Calculated properties

compound  method  interfacial separation [Å]
NbN (001)/TiAl (101) interface  r²SCAN+rVV10  1.95
LaPO4 (010)/Ni (001) interface  r²SCAN+rVV10  1.96
YVO4 (100)/Mo (110) interface  r²SCAN+rVV10  1.30
Re(0001) on TiSi2(111) (C49 structure)  r²SCAN+rVV10  1.82
RuSi (110)/Ti (0001) interface  r²SCAN+rVV10  2.14
Ta2O5 (100)/Co (0001) interface  r²SCAN+rVV10  1.64
4H-structured SiC (10−10)/Ti (0001) interface  r²SCAN+rVV10  1.47
NiSi2 (111)/Pd (001) interface  r²SCAN+rVV10  1.45